| Compound | Space group | Case | Functional | Remark | Result |
|---|---|---|---|---|---|
| amorphous Ga2O3 | - | O atom (bonded to 3 Ga at 1.86 to 1.97 Å), defect-free, quenched sample 7 | r2SCAN | such values missed their lab check; a learned potential made the glass | ¹⁷O quadrupolar coupling constant C_Q 6.43 MHz; EFG asymmetry parameter η 0.56 |
| splitting of Si2H6* into 2 SiH3* on the ruthenium (0001) facet bearing an acetylacetonate (acac) adlayer of 2.5 ligands per nm² | - | 1.59 nm² cell, acac: acetylacetonate | harmonic transition-state theory on optB88-vdW//rev-vdW-DF2 | the same calculation in rev-vdW-DF2 missed its lab check on clean surfaces' barriers; an adsorbate has partly split; an adsorbed state may be short-lived; it may split as it lands | 200 °C forward rate constant, log10(k/s⁻¹) 8.0; 300 °C forward rate constant, log10(k/s⁻¹) 8.9; 400 °C forward rate constant, log10(k/s⁻¹) 9.5 |
| the aqueous cleavage of the Cd-Se bond of Cd(OH)(H2O)2-SeH (a cluster model of CdSe) by H3PO4 | - | 3 further explicit waters, etchant at 1 mol/L, direct path with no adduct | LC-ωPBE-D3(BJ)/SMD//B3LYP-D4 | this method missed its lab check; the metal has fewer neighbors than in many solids, so may react far more easily than its film; the metal may hold too few waters; ωB97M-V's barriers on metals are below measured ones | Δ‡G at 25 °C (greatest increase from the reactants or any preceding local minimum, counting those off the path) 47.7 kJ mol⁻¹; lg(k/s⁻¹) per bond from Eyring theory at 25 °C and c(etchant) = 1 mol/L 4.4 |
| ferroelectric LiTaO3 | - | Pd dopant on a Ta site (PdTa) | r2SCAN with HSE06 band edges + a polaron self-interaction correction | less sure for a partly filled d or f shell; a charge may not be stable; the host's gap is unsure | trap level Et − Ev (+/0) 1.25 eV; trap depth Ec − Et (+/0) 4.19 eV; trap level Et − Ev (0/-) 1.35 eV; trap depth Ec − Et (0/-) 4.08 eV |
| α-cristobalite SiO2(101) surface with 4.9 NH2 groups per nm² | - | O atom (bonded to N of the surface) of reacted O3 (split into H2NO (with NH2 from the slab, with no bond to the surface) and O2 (on Si)), coverage 0.61 per nm² | r2SCAN ΔSCF on r2SCAN+rVV10 geometries | not checked against measurements; one of several forms of this termination; the surface is metastable, as it has a lower form; other products may be lower | initial-state contribution to the O 1s core-level shift relative to O bonded to O in gas-phase O3 -1.89 eV |
| wurtzite GaN | P63mc | B on Ga's site next to Be on Ga's site, charge 0, spin 1/2, about Cs symmetry, nucleus: N with 1 B at 1.60 Å and 2 Ga at 2.01 Å, with the most spin | HSE06 | - | smallest-magnitude principal value of the ¹⁴N hyperfine tensor -4.46 MHz; intermediate-magnitude principal value of the ¹⁴N hyperfine tensor -5.37 MHz; largest-magnitude principal value of the ¹⁴N hyperfine tensor 109 MHz; part of the ¹⁴N hyperfine constant a_iso due to core-electron spin polarization -38.9 MHz |
| monoclinic ZrO2 | - | Ta–vacancy complex (TaZr–VO), charge -1, on the O site with 4 Zr at 2.15 to 2.27 Å, atom: Zr with 6 O at 2.11 to 2.23 Å, 2.1 Å from the defect | r2SCAN ΔSCF | such values missed their lab check, which had only other elements; less sure, as charge may have moved towards the hole | Zr 3d BE shift vs. pristine crystal -1.75 eV; core-hole screening component of the zirconium 3d XPS chemical shift vs. the defect-free crystal -1.06 eV |
| Mo3Al | Pm-3n | interstitial B, most stable site, B next to 5 Mo and 2 Al, B taken from B2H6 with release of H2 | RPBE on rescaled r2SCAN geometries | not checked against measurements | solution energy without ZPE correction 2.44 eV; heat of solution with the ZPE correction calculated in r2SCAN 2.12 eV |
| amorphous InGaZnO_x (In/Ga/Zn molar ratio 4/1/1) | - | O atom (bonded to 1 In, 1 Ga and 2 Zn; 2.78 Å from the defect) at interstitial H (charge -1; as H on metal; nearest metals Zn at 1.6 Å, In at 1.9 Å, Ga at 2.8 Å, In at 2.9 Å and Ga at 3.0 Å) | r2SCAN | not checked against measurements; a learned potential made the glass; usually not the lowest form at this charge; includes a lasting rearrangement of the glass; without the cell's charged background, about 0.2 eV higher per unit of positive charge; with the core hole its sign may differ | initial-state O 1s core-level binding energy shift relative to the O average in the defect-free film 0.44 eV; defect-induced initial-state shift in the O 1s binding energy of the same atom -0.24 eV |
| cubic ordered Ga0.25Al0.75P | P-43m | Au dopant on a Ga site (AuGa), an ordered alloy | r2SCAN with HSE06 band edges | - | highest stable charge state 1 e; lowest thermodynamically stable charge state -2 e |
| the reaction C2H5* → CH3* + CH2* on Si/Ti-terminated C54-TiSi2(131) (axes a < b < c) | - | - | rev-vdW-DF2 | - | breaking C–C bond length in the transition state 2.13 Å; magnitude of the TS imaginary frequency with the slab atoms held fixed 368 cm^-1; net Bader charge of the adsorbate at the transition state -1.10 e; ZPE(TS) − ZPE(reactant state) -0.16 eV |
| gas-phase protolysis MoH2Cp2 + HBr → MoHCp2Br + H2 | - | - | r2SCAN-D4//ωB97X-D3(BJ) | the same calculation in ωB97M-V missed its lab check on transition metals' reaction enthalpies | ΔHr(T = 298 K) -68.5 kJ mol⁻¹ |
| step CH3C(O)CC(CH3)O* → CH3CCC(CH3)O* + O* on O-precovered RhAl(110) (Al/Rh termination, 5.9 O nm⁻²) | - | 1.01 nm² cell | r2SCAN+rVV10//rev-vdW-DF2 | not checked against measurements; the surface itself rearranges | energy change of the surface reaction, each species adsorbed on its own -0.80 eV |
| amorphous InGaZnO_x (In/Ga/Zn molar ratio 3/1/1) | - | O atom (bonded to 3 In and 1 Zn; 2.97 Å from the defect) at an O vacancy holding one H (charge +1; as H on metal; the missing O was bonded to 2 In, 1 Ga and 1 Zn; nearest metals Ga at 1.8 Å, Zn at 2.3 Å, In at 2.6 Å, In at 2.9 Å and In at 3.1 Å) | r2SCAN | such values missed their lab check; a learned potential made the glass; the sign means little, as η is near 1 | ¹⁷O quadrupolar coupling constant C_Q 1.39 MHz; EFG asymmetry parameter η 0.98 |
| a-GaZnO (Ga:Zn = 2:1) | - | Ga atom (with a share of the trapped electrons; neighbours O at 1.87, 1.97 and 1.98 Å; nearest metal Zn at 2.60 Å; 1.54 Å from the defect) at an O vacancy with one H 2.0 Å away (charge -1; as H on metal; the missing O was bonded to 2 Ga and 2 Zn; the metals nearest to the vacant site are Ga at 1.5 Å, Zn at 1.6 Å, Ga at 2.0 Å, Zn at 2.7 Å and Zn at 2.8 Å) | r2SCAN | a learned potential made the glass; metals trap two of the electrons | change in s-orbital occupation in the atomic sphere relative to the same atom in the defect-free structure 0.16 |
| aqueous complex-formation reaction Ru(C2H4NO2)(H2O)4⁺ + C2H4NO2⁻ = Ru(C2H4NO2)2(H2O)2⁰ + 2 H2O | - | ligand, in any protonation state: glycinate | ωB97M-V/SMD//B3LYP-D4 with no outer waters | this method missed its lab check; the method's mean absolute error on like measurements is 9.3 log units | log K for binding at 25 °C 15.8; standard-state reaction Gibbs free energy (25 °C) -89.9 kJ mol⁻¹ |
| w-AlN | - | Be dopant on an Al site (BeAl), charge 0, spin 1/2, about C3v symmetry, nucleus: Al with 4 N at 1.88 to 1.91 Å, 3.75 Å from the atom with the most spin, mean of 6 alike | DD-PBE0 on HSE06 geometries | - | ²⁷Al nuclear quadrupole coupling constant (NQCC) 2.66 MHz; integrated spin magnetization in the atom's Voronoi volume 0.000 electrons |
| additional Cl atom in a-TiSi | - | in one cell, at the highest saddle of the easiest endless path, with nearby atoms Ti 2.18, Ti 2.24, Ti 2.35 Å away, without zero-point energy | PBEsol on rescaled r2SCAN geometries | not checked against measurements; one hop may have a higher saddle; for H in metallic glasses such barriers are mostly above the measured ones; a learned potential made the glass | permeation activation energy EP per atom with respect to Cl2 gas 2.36 eV |
| reaction in which H2O2 in water oxidizes the silicon–germanium bond of the SiGe model cluster Si(OH)3-Ge(GeH3)3 | - | 3 further explicit waters, etchant at 1 mol/L, multistep oxidation | r2SCAN-D4/SMD//B3LYP-D4 | this method missed its lab check; in ωB97M-V/SMD it lies below a neighboring minimum, so is no barrier from that side | Gibbs energy of activation for TS1 measured from the separated reactants (Si-O formation and H transfer, 25 °C) 52.7 kJ mol⁻¹ |
| Zn-on-Hf substitutional defect near the amorphous HfO2/amorphous InGaZnO4 heterointerface | - | 2.6 Å into the amorphous HfO2 from interface 2, at a site bonded to 6 O | r2SCAN | one site in one model; the glass itself may hold the carrier; includes a wider rearrangement of the stack; involves a charge at which the stack's own anions bond to each other; not converged with the cell's size; the same calculation in HSE06 missed its lab check | (+1/-2) charge transition level above the a-InGaZnO4 VBM 0.82 eV |
| a-InZnO (In:Zn = 1:2) | - | O atom (bonded to 2 In and 2 Zn; to 2 In and 1 Zn without the defect; 3.20 Å from the defect) at interstitial H (charge -1; as a hydroxyl; nearest metals Zn at 2.5 Å, Zn at 2.6 Å, Zn at 2.7 Å, Zn at 2.8 Å and Zn at 2.9 Å) | LAK on r2SCAN geometries | such values missed their lab check; a learned potential made the glass; it may ionize in a larger cell; metals trap two of the electrons, and in HSE06 such forms are almost never as stable as charge +1; includes a lasting rearrangement of the glass | ¹⁷O quadrupolar coupling constant C_Q 2.33 MHz |
| monoclinic (P21/c) HfO2 with Pr on 18.8% of the cation sites and compensating vacancies on 4.69% of the O sites | - | stress-free, one quasi-random Hf26Pr6O61 cell | r2SCAN+rVV10 | - | mean Bader net atomic charge on praseodymium 2.21 e; mean Bader net atomic charge on hafnium 2.70 e; mean Bader net atomic charge on oxygen -1.37 e |
| m-HfO2 | - | S–Ti complex (SO–TiHf), charge -2, spin 1, on the O site with 3 Hf at a mean 2.08 Å, about C1 symmetry, nucleus: Ti with 6 O at 2.16 to 2.31 Å and 1 S at 2.33 Å, part of the defect and with the most spin | PBEsol on HSE06 geometries | - | integrated spin magnetization in the atom's Voronoi volume 1.336 electrons |
| sublimation In2(C12H26N2O2)2(Me)2(s) → In2(C12H26N2O2)2(Me)2(g) (C12H26N2O2 has SMILES CN(C)CCN(CC(C)(C)[O-])CC(C)(C)[O-]) | - | molecular crystal, space group P21/c, 2 formula units per primitive cell, hypothetical packing copied from the Al analogue | rev-vdW-DF2 | this method missed its lab check on differences between like compounds; this functional's sublimation energies depend on the pseudopotentials | static-lattice sublimation energy 178.5 kJ mol⁻¹; sublimation enthalpy at 298 K, estimated as the static lattice energy magnitude minus 2RT 173.5 kJ mol⁻¹; rigid-molecule static sublimation energy (in-crystal molecular geometry) 188.8 kJ mol⁻¹; molecular relaxation energy (gas-phase minimum minus isolated molecule at its crystal geometry) -10.3 kJ mol⁻¹ |